First-principles data

triclinic C₈H₁₀ClN₃O in P1̄, No. 2; r²SCAN+rVV10; bulk elastic modulus 15 GPa